Computed values

intermetallic NiAgIn2 (Imm2, No. 44) by r2SCAN+rVV10 => theoretical band-gap energy 0.00 eV